DFT results

InTaCl3 (R3) by r2SCAN -> magnetic moment 0.00 Bohr magnetons per atom
rhombohedral Ta15Ba2O32 (R-3, No. 148) by r2SCAN -> magnetic moment 0.00 Bohr magnetons per atom
orthorhombic ScDySe3 (Pnma, No. 62) by r2SCAN+rVV10 (remark: 4f moments left out) -> magnetic moment 0.00 Bohr magnetons per atom
hexagonal VScN2 (P63/mmc, No. 194) by r2SCAN -> magnetic moment 0.00 Bohr magnetons per atom
Tl2CuAsO4 (P21/c) by r2SCAN+U -> magnetic moment 0.00 Bohr magnetons per atom
LiIrSe2 (R-3m) by r2SCAN+rVV10 -> magnetic moment 0.00 Bohr magnetons per atom
Pd2TeSe2 (R-3m) by rev-vdW-DF2 -> magnetic moment 0.00 Bohr magnetons per atom
hexagonal Ir2Ru (P63/mmc, No. 194) by r2SCAN+rVV10 -> magnetic moment 0.00 Bohr magnetons per atom
monoclinic Cs2BrCl5 (P21/m, No. 11) by r2SCAN+rVV10 -> magnetic moment 0.00 Bohr magnetons per atom
trigonal Hf3C2 (P-3m1, No. 164) by r2SCAN+D4 -> magnetic moment 0.00 Bohr magnetons per atom
tetragonal SnTh5Si2 (I4/mcm, No. 140) by r2SCAN -> magnetic moment 0.00 Bohr magnetons per atom
tetragonal phosphorus oxynitride (I41/a, No. 88) by r2SCAN -> magnetic moment 0.00 Bohr magnetons per atom
orthorhombic W2Na3O7 (Cmc21, No. 36) by PBEsol -> magnetic moment 0.00 Bohr magnetons per atom
orthorhombic MnCoBiO5 (Pbam, No. 55) by r2SCAN+U -> magnetic moment 0.00 Bohr magnetons per atom
tetragonal IrCoTi2Li2Si2 (I-42d, No. 122) by r2SCAN -> magnetic moment 0.00 Bohr magnetons per atom
Co2Ti10CN4I3 (P-4m2) by r2SCAN (remark: the magnetic order is undecided) -> magnetic moment 0.10 Bohr magnetons per atom
monoclinic Sn5AlYCa2Sr3O18 (P21/m, No. 11) by HSEsol -> magnetic moment 0.00 Bohr magnetons per atom
hexagonal BeHf4B7 (P-6m2, No. 187) by r2SCAN -> magnetic moment 0.00 Bohr magnetons per atom
tetragonal Ca122 (I4/mmm, No. 139) by r2SCAN -> magnetic moment 0.00 Bohr magnetons per atom
Ag7NbS6 (Pc) by HSE06 -> magnetic moment 0.00 Bohr magnetons per atom
triclinic Bi2Si2O7 (P-1, No. 2) by r2SCAN -> magnetic moment 0.00 Bohr magnetons per atom
TiNb3Al20 (P312) by r2SCAN -> magnetic moment 0.10 Bohr magnetons per atom
Sr2Mg2Ge3 (Cmcm) by r2SCAN -> magnetic moment 0.00 Bohr magnetons per atom
orthorhombic Ag2SiS3 (Cmc21, No. 36) by r2SCAN -> magnetic moment 0.00 Bohr magnetons per atom
orthorhombic Pb3SbTe2 (Immm, No. 71) by r2SCAN+rVV10 -> magnetic moment 0.00 Bohr magnetons per atom
ScMgAl2 (P3m1) by r2SCAN+rVV10 -> magnetic moment 0.00 Bohr magnetons per atom
tetragonal NdB2C2 (P4/mbm, No. 127) by r2SCAN (remark: 4f moments left out) -> magnetic moment 0.00 Bohr magnetons per atom
cinnabar-type mercury selenide by r2SCAN+rVV10 -> magnetic moment 0.00 Bohr magnetons per atom
monoclinic PtTl2I6 (P21/c, No. 14) by r2SCAN+rVV10 -> magnetic moment 0.00 Bohr magnetons per atom
hexagonal AlTi2C2 (P-6m2, No. 187) by r2SCAN -> magnetic moment 0.00 Bohr magnetons per atom
triclinic HgCaSr2B4O10 (P-1, No. 2) by r2SCAN -> magnetic moment 0.00 Bohr magnetons per atom
tetragonal AlHg2AgTe4 (I-42m, No. 121) by HSE06 -> magnetic moment 0.00 Bohr magnetons per atom